Computed values

FrFeF6 in R-3m by HSE03 → volume 19 Å³/atom